N8 Ti3 V1 Zr2 (space group Cm) by PBEsol (remark: doubtful: the cell and its end members may not have kept one structure) => mixing energy relative to ZrTi2N4 and ZrV2N4 in the Cmcm structure -13.34 meV/atom